First-principles data

Crystal  Symmetry  Case  Theory  Thermoelectric power at 600 K and a carrier density of 1e+18 cm⁻³ [uV/K]  Thermoelectric power at 600 K and a carrier density of 1e+19 cm⁻³ [uV/K]  Thermoelectric power at 600 K and a carrier density of 1e+20 cm⁻³ [uV/K]  Thermoelectric power at 600 K and a carrier density of 1e+21 cm⁻³ [uV/K]
BaBi2Sr2  P-3m1, #164  conduction-band electrons  HSE06 with spin–orbit coupling  -450  -284  -184  -82